Simulation summary

non-crystalline In-Ga oxide of metal composition In:Ga = 1:2, H atom (of a hydroxyl; nearest O at 0.973 and 2.21 Å; its O has Ga at 1.95 Å (which has 5 O), Ga at 2.06 Å (5 O), In at 2.39 Å (6 O)) at interstitial H (charge +1; as a hydroxyl; nearest metals Ga at 2.3 Å, Ga at 2.4 Å, In at 2.8 Å, Ga at 3.0 Å and Ga at 3.0 Å) by HSE06 on r2SCAN geometries (remark: such values missed their lab check, which had only other elements; a learned potential made the glass) -> quadrupole coupling C_Q of ²H 0.279 MHz, field-gradient asymmetry η 0.08
non-crystalline Ga-Zn oxide of metal composition Ga:Zn = 1:1, H atom (of a hydroxyl; nearest O at 0.996 and 1.59 Å; its O has Ga at 1.83 Å (which has 4 O), Zn at 1.95 Å (4 O)) at interstitial H (charge -1; as a hydroxyl; nearest metals Ga at 2.4 Å, Zn at 2.5 Å, Zn at 2.5 Å, Ga at 2.8 Å and Ga at 3.0 Å) by HSE06 on r2SCAN geometries (remark: such values missed their lab check, which had only other elements; a learned potential made the glass; metals trap two of the electrons) -> quadrupole coupling C_Q of ²H 0.196 MHz, field-gradient asymmetry η 0.15
non-crystalline Ga-Zn oxide of metal composition Ga:Zn = 2:1, H atom (neighbours Ga at 1.54 Å (which has 3 O), Zn at 2.07 Å (4 O); nearest O at 2.17 and 2.71 Å) at an O vacancy holding one H (charge +1; as H on metal; the missing O was bonded to 2 Ga and 1 Zn; nearest metals Ga at 2.1 Å, Zn at 2.4 Å, Ga at 2.5 Å, Ga at 2.6 Å and Zn at 3.2 Å) by HSE06 on r2SCAN geometries (remark: such values missed their lab check, which had only other elements; a learned potential made the glass) -> quadrupole coupling C_Q of ²H 0.075 MHz, field-gradient asymmetry η 0.25